When Se-site As (site 2 of 4) in ordered In0.625Ga0.375Te0.5Se0.5 in P3m1 (1 in 12) is calculated with r2SCAN+D3(BJ), the substitution energy is 1.2 eV.
When ordered TlGaS1.5Te0.25Se0.25 in Cm is calculated with PBEsol, the mean electron mass is 0.21 m_e.